Simulation summary

MnP-type NiSi(010) / 4 atomic planes of hcp Ru(0001) / MnP-type NiSi(010) junction, bottom-to-top order, 3:13:3 commensurate interface supercell (surface cells per layer), max. strain 2.8%, layer-to-layer twist of close-packed rows 3°, then 3° / r²SCAN (remark: an idealized interface; a lower structure may exist) / net Q_Bader/A of the bottom NiSi: 2.2 e/nm² / net Bader charge per unit area of the Ru: -4.5 e/nm² / net Bader charge per unit area of the upper NiSi: 2.2 e/nm²
baddeleyite (zirconia), V_Zr, charge -1, spin 1/2, about C1 symmetry, nucleus: Zr with 7 O at 2.06 to 2.28 Å, 5.8 Å from the atom with the most spin / r2SCAN on HSE06 geometries (remark: the state is in doubt) / e²qQ/h (⁹¹Zr): -25.9 MHz / Voronoi atomic spin population ρ: 0.000 electrons
elementary step *HF → *F + *H on Co(0001) / harmonic transition-state theory on rev-vdW-DF2 (remark: this method missed its lab check on barriers) / log10 of the forward rate constant in s⁻¹ at 200 °C: 8.1 / log10 of the forward rate constant in s⁻¹ at 300 °C: 8.7 / log10 of the forward rate constant in s⁻¹ at 400 °C: 9.1 / log10 of the reverse rate coefficient in s⁻¹ per surface site at 300 °C, for unit coverages of the reacting species: 2.5 / log10 of the fraction of gas-phase collisions with the surface that lead to reaction at 300 °C: -3.4
gas-phase dissociation LaMeCl2 → LaCl2 + CH3 / r2SCAN-D4//ωB97X-D3(BJ) (remark: not checked against measurements) / BDE at 0 K: 2.56 eV
amorphous InGaZnO4 of low density (5.53 g/cm³), O atom (neighbours Ga at 1.86 Å (which has 3 O), Zn at 2.04 Å (5 O), Zn at 2.05 Å (4 O), Zn at 2.06 Å (5 O); 2.8 Å from the defect) at an O vacancy (charge +1; the missing O was bonded to 2 In and 1 Ga; nearest metals Ga at 1.8 Å, In at 2.4 Å, In at 3.0 Å, Zn at 3.1 Å and In at 3.4 Å) / HSE06 on r2SCAN geometries (remark: not checked against measurements; a learned potential made the glass; it may ionize in a larger cell; this form is never the stable one in HSE06) / A_iso(¹⁷O): -87.0 MHz / principal ¹⁷O HFCC (smallest in magnitude): -74.0 MHz / ¹⁷O hyperfine principal value (intermediate in magnitude): -74.0 MHz / largest-magnitude principal component of the oxygen-17 hyperfine interaction: -115 MHz
amorphous WO3 with 4.1 OH per nm² (a model of tungsten's native oxide), reaction O-H* + Ru(tmm)(CO)3 → O-Ru(CO)3(tmm·H)* (Ru(tmm)(CO)3 = tricarbonyl(trimethylenemethane)ruthenium) at a full inhibitor layer of acetic acid (bound by AcOH + OH* → C2H3O2* + H2O; 3.4 per nm²), 1.46 nm² cell / rev-vdW-DF2//r2SCAN+rVV10 (remark: not checked against measurements; one patch of a glass that a learned potential made) / reaction energy with the products still adsorbed, referenced to the separated reactants: 0.59 eV
one Li interstitial in porous carbon-doped oxide (SiCOH) with a methyl-to-Si ratio of 2/3, 0 charge state, average over supercells / HSE06 on r2SCAN geometries (remark: not checked against measurements; the glass is a bond-switching model) / Em for migration 10 Å away from the lowest-energy site: 0.49 eV
W monomer on Ta(110), without surface reaction / PBEsol (remark: the same calculation in r2SCAN+rVV10 missed its lab check) / binding energy relative to the free atom (positive = bound): 7.24 eV
β-silicon nitride, Si_N, charge -1, C1 but nearly Cs symmetry, atom: the defect's Si, with 3 Si as neighbours / r²SCAN / single-atom spring constant k_max along the stiffest direction with all other atoms clamped: 31.2 eV/Å² / on-site force constant along the intermediate principal axis (all other atoms fixed): 19.4 eV/Å² / on-site force constant along the softest direction (all other atoms fixed): 12.5 eV/Å²
intermediate of the gas-phase reaction Ru(C2H5)Cp(CO)2 + SiCl(OSiH3)3 → RuCpCl(CO)2 + Si(OSiH3)3(CH2CH3), singlet, whose only reacting bonds are the old Ru-C and the new Si-C; second reactant: a molecular model of a chloride; surface modeled: silica / PBE0-D3(BJ)//ωB97X-D3(BJ) (remark: not checked against measurements) / ΔH_298 with respect to the isolated reactants: 115.0 kJ mol⁻¹
vapor-phase conversion of Al(CH3)3 and CH3 into Al(CH2)(CH3)2 and CH4 by an abstraction mechanism / ωB97X-D3(BJ) / q_Hirshfeld(Al) in product 1: 0.56 e / r(C–H) for the bond formed in the second product: 1.10 Å / C–H Mayer bond order in the second product (new bond): 1.00 / partial atomic charge of carbon in the second product (Hirshfeld method): -0.17 e
organosilicate glass (SiCOH) with one methyl group to each Si (modelled as Si22C22O33H66), one CO2 molecule, at one cell's lowest site, centred 2.13 Å from the nearest atom of the undisturbed glass, closest contact C to H 2.56 Å / PBE0-D3(BJ) on r2SCAN+rVV10 geometries (remark: not checked against measurements; the glass is a bond-switching model) / solution energy (relative to the free gas, negative if bound): -0.31 eV
Si (Fd-3m), slip by 1/2[1-10] on (111), in the shuffle set, with 10×10²⁰ free holes per cm³ / r²SCAN / Burgers vector magnitude of the slip: 3.850 Å
Ni impurity at the fcc Cu Σ9 (221)[1-10] symmetric tilt GB, solute in place of Cu, solute density per area 5.21 nm⁻² / PBEsol + Landauer transport (remark: the same calculation in r2SCAN missed its lab check on pure metals' clean boundaries; the solute hardly binds there; the solute's site lies off the boundary plane; may not be converged) / segregation-induced change in GB specific resistance: 0.065 fΩ m² / specific resistance (resistance × area): 0.312 fΩ m² / mean electron reflection probability: 26.2 % / areal Landauer conductance: 0.8409 ×10¹⁵ S/m²
gas-phase ion-pair formation e⁻ + Mg(OMe) → Mg⁺ + OCH3⁻ + e⁻ / ωB97M-V//ωB97X-D3(BJ) (remark: not checked against measurements) / 0 K thermochemical limit for the reaction: 8.45 eV
wurtzite Al0.75Sc0.25N with La on 16.7% of the cation sites, (0001) film at 0% biaxial strain, one quasi-random Al28Sc12La8N48 cell / r2SCAN+rVV10 (remark: this method missed its lab check) / electromechanical coupling factor kt²: 11.5 %
1T-tantalum carbosulfide, r2SCAN-optimized geometry / LAK + Boltzmann transport with a constant relaxation time (remark: the same calculation in r2SCAN missed its lab check on Hall coefficients for a constant mean free path; without dispersion, so weakly bound layers or chains may lie too far apart; the mean Hall coefficient's sign depends on the scattering that is assumed; so anisotropic that a polycrystal's value can lie far from the mean; numerically unsure, as it hardly conducts in one direction) / ordinary Hall effect (OHE) coefficient in a weak a-axis magnetic field at 295 K (negative for electrons): 3.65 ×10⁻¹⁰ m³/C / low-field ordinary Hall coefficient RH at 295 K for B ∥ c: -0.889 ×10⁻¹⁰ m³/C / direction-averaged ordinary low-field Hall coefficient RH at 295 K (negative for electrons): 2.13 ×10⁻¹⁰ m³/C
an isolated pair of neutral H and Fe atoms, lowest electronic state found, relative to the separate atoms / scalar-relativistic r2SCAN (remark: not checked against measurements) / V(r = 0.25 Å): 394.2 eV / V(r = 0.3 Å): 259.2 eV / V(r = 0.35 Å): 174.8 eV / V(r = 0.4 Å): 120.8 eV / V(r = 0.45 Å): 85.37 eV / V(r = 0.5 Å): 61.60 eV
the reaction CH3CH(CH3)NCHC* → CH3C(CH3)NCHC* + H* on Si-terminated NiSi2(111) / r2SCAN+rVV10//rev-vdW-DF2 (remark: not checked against measurements) / reaction energy with each species adsorbed separately: 0.79 eV
the gas-phase dissociative ionization e⁻ + InMe(NMe3) → InMe⁺ + NMe3 + 2 e⁻ / ωB97M-V//ωB97X-D3(BJ) (remark: not checked against measurements) / 0 K thermochemical limit for the reaction: 7.87 eV
P at the Ir(111)/α-quartz SiO2(0001) coincidence interface with O-terminated SiO2, areal solute density 1/0.83 nm⁻², commensurate 13:4 surface cells, θ = 13.9°, ε(SiO2) = -0.4%, -0.4% / r²SCAN (remark: this method missed its lab check; an idealized interface, with no sites tried inside the SiO2; the partner has distorted; the fracture surfaces are metastable; the bare oxygen-rich face may have a lower form) / Rice-Wang strengthening energy per solute atom (positive = strengthening, negative = embrittling), solute remaining on the Ir surface: 0.33 eV / change in work of separation per unit area (solute on the Ir fracture surface): 0.06 J m-2
wurtzite Al0.67Sc0.33N with La on 16.7% of the cation sites, (0001) film at -2% biaxial strain, one quasi-random Al24Sc16La8N48 cell, uniform polarization reversal through the layered hexagonal structure / PBEsol (remark: not checked against measurements) / ferroelectric switching energy barrier: 300.8 meV per formula unit / relative energy of the reversed state (initial state = 0, dopants not redistributed): 0.1 meV per formula unit / Ps = ΔP/2 along the c axis: 106.0 μC/cm²
isolated neutral Zn–Zr atom pair, lowest-lying state found, rV(r)/(Z_1Z_2) in atomic units / scalar-relativistic r2SCAN (remark: not checked against measurements) / φ(r = 0.3 Å): 0.134 / φ(r = 0.35 Å): 0.105 / φ(r = 0.4 Å): 0.0839 / φ(r = 0.45 Å): 0.0671 / φ(r = 0.5 Å): 0.0547 / φ(r = 0.6 Å): 0.0363
amorphous InGaO_x with In/Ga = 3/1 (atomic ratio) / r²SCAN (remark: a learned potential made the glass) / fraction of In atoms with coordination number 4: 3 % / fraction of In atoms with coordination number 5: 36 % / fraction of In atoms with coordination number 6: 59 % / fraction of In atoms with coordination number 7: 3 %